Computed values

Formula  Symmetry  System  Functional  Remark  Result
Ta$_2$CN  P3m1, No. 156  (11$\bar{2}$0) facet, t$_{film}$ = 8.1 Å  DFT (PBEsol)  -  mean distance to the nearest neighbour 2.003 Å; distance between the film's outermost nuclei 6.900 Å; shortest distance between two atoms 1.950 Å
CoZnAsBr  R3m, No. 160  (11$\bar{2}$0) facet, t$_{film}$ = 3.5 Å  DFT (PBEsol)  -  mean distance to the nearest neighbour 2.338 Å; distance between the film's outermost nuclei 2.370 Å; shortest distance between two atoms 2.273 Å
clausthalite (PbSe)  -  (110) facet, t$_{film}$ = 6.4 Å  DFT-LDA  -  mean distance to the nearest neighbour 2.947 Å; distance between the film's outermost nuclei 4.088 Å; shortest distance between two atoms 2.940 Å
TaW$_2$ intermetallic  -  (001) film, ~14 Å thick ({110} of the parent cubic lattice), outermost W replaced by Nb  DFT (PBEsol)  -  mean distance to the nearest neighbour 2.744 Å; height between the outermost atoms 11.38 Å; distance from a replaced site to the nearest atom of the rest of the film 2.814 Å
1T-PtSSe  -  sheet, layer count 3  PBE+D3(BJ)  -  mean distance to the nearest neighbour 2.447 Å; height between the outermost atoms 12.15 Å; mean spacing of the layers 4.806 Å
tantalum niobium carbide Ta$_2$Nb$_4$C$_3$  C2/m, No. 12  (110) facet, t$_{film}$ = 5.9 Å  DFT-LDA  -  mean distance to the nearest neighbour 2.083 Å; distance between the film's outermost nuclei 4.879 Å; shortest distance between two atoms 2.034 Å
PtSTe  P6$_3$mc, No. 186  sheet, layer count 5  PBE+D3(BJ)  -  mean distance to the nearest neighbour 2.561 Å; height between the outermost atoms 24.74 Å; mean spacing of the layers 5.431 Å
wurtzite HgS  P63mc  (10-10) surface, 11.0 Å film  DFT (PBE)  -  mean distance to the nearest neighbour 2.524 Å; distance between the film's outermost nuclei 9.013 Å; shortest distance between two atoms 2.458 Å
ordered InTe$_{0.5}$Se$_{0.5}$  C2/m, No. 12  sheet, layer count 2  r2SCAN+D3(BJ)  -  mean distance to the nearest neighbour 2.740 Å; height between the outermost atoms 8.937 Å; mean spacing of the layers 5.231 Å
tungsten ruthenium oxide WRuO$_4$  Cmmm, No. 65  (010) facet, t$_{film}$ = 10.2 Å  DFT (PBEsol)  -  mean distance to the nearest neighbour 1.938 Å; distance between the film's outermost nuclei 9.524 Å; shortest distance between two atoms 1.919 Å
NaPF6  Fm-3m  (001) surface, 7.8 Å film  DFT (PBEsol)  -  mean distance to the nearest neighbour 1.703 Å; distance between the film's outermost nuclei 7.370 Å; shortest distance between two atoms 1.591 Å
KMgSb  P4/nmm  (100) surface, 14.5 Å film  DFT (PBE)  -  mean distance to the nearest neighbour 3.108 Å; distance between the film's outermost nuclei 12.22 Å; shortest distance between two atoms 2.780 Å
Mg$_2$AsCl  R3m, No. 160  (11$\bar{2}$0) facet, t$_{film}$ = 4.4 Å  DFT (PBEsol)  -  mean distance to the nearest neighbour 2.459 Å; distance between the film's outermost nuclei 3.144 Å; shortest distance between two atoms 2.435 Å
ordered PdGe$_{0.5}$Si$_{0.5}$  Pmc2$_1$, No. 26  (010) facet, t$_{film}$ = 12.6 Å  DFT (PBE)  -  mean distance to the nearest neighbour 2.466 Å; distance between the film's outermost nuclei 11.39 Å; shortest distance between two atoms 2.379 Å
niobium tungsten silicide NbWSi$_4$  C2/m, No. 12  (100) facet, t$_{film}$ = 16.0 Å  DFT (PBEsol)  -  mean distance to the nearest neighbour 2.584 Å; distance between the film's outermost nuclei 14.38 Å; shortest distance between two atoms 2.528 Å
PbGe  F-43m  (110) surface, 11.4 Å film  DFT (PBE)  -  mean distance to the nearest neighbour 2.785 Å; distance between the film's outermost nuclei 9.806 Å; shortest distance between two atoms 2.758 Å
AuIn$_4$ intermetallic  Ccce, No. 68  (110) facet, t$_{film}$ = 11.4 Å  DFT (PBE)  -  mean distance to the nearest neighbour 2.845 Å; distance between the film's outermost nuclei 10.54 Å; shortest distance between two atoms 2.802 Å
magnesium cobalt oxide MgCoO$_2$  Pmn2$_1$, No. 31  (100) facet, t$_{film}$ = 8.2 Å  DFT (PBE)  not the ground state  mean distance to the nearest neighbour 1.913 Å; distance between the film's outermost nuclei 6.512 Å; shortest distance between two atoms 1.849 Å
Pb6S5Se  P2/m  (110) surface, 7.4 Å film  DFT (PBE)  -  mean distance to the nearest neighbour 2.739 Å; distance between the film's outermost nuclei 6.225 Å; shortest distance between two atoms 2.694 Å
PtCuSn$_2$ intermetallic  -  (10-10) film, ~11 Å thick, outermost Sn replaced by Pb  DFT-LDA  -  mean distance to the nearest neighbour 2.621 Å; height between the outermost atoms 9.461 Å; distance from a replaced site to the nearest atom of the rest of the film 2.733 Å
aluminum bismuth oxide AlBiO$_3$  R$\bar{3}$, No. 148  (11$\bar{2}$0) facet, t$_{film}$ = 7.6 Å  DFT (PBEsol)  -  mean distance to the nearest neighbour 1.917 Å; distance between the film's outermost nuclei 6.823 Å; shortest distance between two atoms 1.763 Å
GeCrTe$_3$  R$\bar{3}$, No. 148  sheet, layer count 2  rev-vdW-DF2  -  mean distance to the nearest neighbour 2.608 Å; height between the outermost atoms 10.26 Å; mean spacing of the layers 6.828 Å
lanthanum tungsten oxide La$_2$WO$_6$  R$\bar{3}$, No. 148  (11$\bar{2}$0) facet, t$_{film}$ = 9.6 Å  DFT (PBE)  -  mean distance to the nearest neighbour 2.020 Å; distance between the film's outermost nuclei 9.066 Å; shortest distance between two atoms 1.831 Å
silver indium telluride AgInTe$_2$  R$\bar{3}$m, No. 166  (11$\bar{2}$0) facet, t$_{film}$ = 6.3 Å  DFT (PBEsol)  -  mean distance to the nearest neighbour 2.853 Å; distance between the film's outermost nuclei 4.062 Å; shortest distance between two atoms 2.828 Å
β-Sn$_3$N$_4$  P6$_3$/m, No. 176  (0001) facet, t$_{film}$ = 5.2 Å  DFT (PBE)  -  mean distance to the nearest neighbour 2.024 Å; distance between the film's outermost nuclei 4.684 Å; shortest distance between two atoms 1.958 Å
TiGeSb  P4/nmm, No. 129  (100) facet, t$_{film}$ = 5.5 Å  DFT (PBEsol)  -  mean distance to the nearest neighbour 2.712 Å; distance between the film's outermost nuclei 3.767 Å; shortest distance between two atoms 2.626 Å
titanium molybdenum nitride TiMo$_3$N$_2$  Imm2, No. 44  (010) facet, t$_{film}$ = 8.4 Å  DFT (PBEsol)  -  mean distance to the nearest neighbour 2.044 Å; distance between the film's outermost nuclei 6.705 Å; shortest distance between two atoms 1.979 Å
BaHfO2  R3m  (11-20) surface, 5.6 Å film  DFT (PBE)  -  mean distance to the nearest neighbour 2.084 Å; distance between the film's outermost nuclei 5.374 Å; shortest distance between two atoms 1.885 Å
TiSiC$_2$  P3m1, No. 156  (11$\bar{2}$0) facet, t$_{film}$ = 8.0 Å  DFT (PBE)  -  mean distance to the nearest neighbour 1.899 Å; distance between the film's outermost nuclei 6.718 Å; shortest distance between two atoms 1.790 Å
Au  Fm$\bar{3}$m, No. 225  (110) facet, t$_{film}$ = 4.3 Å  DFT (PBEsol)  -  mean distance to the nearest neighbour 2.822 Å; distance between the film's outermost nuclei 2.795 Å; shortest distance between two atoms 2.795 Å
titanium tantalum silicide TiTaSi$_4$  F222, No. 22  (110) facet, t$_{film}$ = 6.3 Å  DFT (PBE)  -  mean distance to the nearest neighbour 2.454 Å; distance between the film's outermost nuclei 5.637 Å; shortest distance between two atoms 2.384 Å
NiCu  P-6m2  (11-20) surface, 3.7 Å film  DFT (PBEsol)  -  mean distance to the nearest neighbour 2.356 Å; distance between the film's outermost nuclei 2.415 Å; shortest distance between two atoms 2.235 Å